Calculated properties

## Fe7Ga3 (C2/m)
DFT-PBEsol results
bulk modulus K: 183 GPa

## Ta5Pd (P4/mmm)
EAM (force field) results
bulk modulus K: 189 GPa

## MgPt4Ni4 (I4/mmm)
DFT-PBEsol results
bulk modulus K: 206 GPa

## BeCdZn2S4 (Cm)
MACE-MPA-0+D3(BJ) (machine-learned potential) results
bulk modulus K: 76 GPa

## Ag5Cu3 (R-3m)
PET-OMat-S (machine-learned potential) results
bulk modulus K: 105 GPa

## ordered MgZr0.5Ti0.5O3 (P2_1/c)
DFT-PBEsol results
bulk modulus K: 180 GPa

## Rb4ZnCdPbSn (Cm)
DFT-r2SCAN results
bulk modulus K: 14 GPa

## TiTaNbMn3 (I4/mmm)
MACE-MPA-0 (machine-learned potential) results
bulk modulus K: 232 GPa

## NiCu8Ga6 (R-3)
PET-OMat-S (machine-learned potential) results
bulk modulus K: 99 GPa

## La2Pt3AgSi4 (P-4m2)
DFT-PBEsol results
bulk modulus K: 147 GPa

## Ag4Al5 (P-1)
DFT-PBEsol results
bulk modulus K: 101 GPa

## aluminum vanadate (C2/m)
DFT-PBEsol results
bulk modulus K: 174 GPa